crystal, symmetry, system, functional, remark, result
orthorhombic MgCd₂O₃, "Cmc2₁, no. 36", -, r2SCAN + spin-orbit coupling, "The undoped crystal's own electrons and holes change the coefficient by 10 μV/K or more up to 10¹⁸ per cm³ at 900 K, and the second set's often at heavier doping and lower temperature too. Those values hang on the gap, and on giving electrons and holes the same relaxation time. r2SCAN usually makes a gap too narrow. HSE06 gives these bands a gap of 2.27 eV", undoped Seebeck coefficient at 900 K in the density-of-states scattering model -669 μV K⁻¹
monoclinic LiSrFeF₆, "P2₁/c, no. 14", -, r2SCAN+U, -, "max. phonon frequency 602 cm-1; ω_LO,max at Γ 602 cm-1; average phonon frequency ⟨ω⟩ 271 cm-1; Debye temperature Θ_D based on the mean phonon frequency ⟨ω⟩ 519 K; width of the widest forbidden frequency range between phonon bands 8 cm-1; zero-point energy 50.3 meV/atom"
monoclinic K₂Hg₃Ge₂S₈, "C2, no. 5", -, r2SCAN and r2SCAN+rVV10, -, static relative permittivity 9.7
rhombohedral SrPd₄O₈, "R-3m, no. 166", for T = 300 K, r²SCAN, -, frequency at 50% cumulative lattice thermal conductivity for 100 nm grains 107 cm-1; frequency at 90% cumulative lattice thermal conductivity for 100 nm grains 277 cm-1